According to SevenNet-0 (machine-learned potential), Rh3Pt3Au2Zn4 (space group I4/mmm) (-1.6% uniaxial strain along [001]) has an average volume per atom of 15.1 Å³ per atom.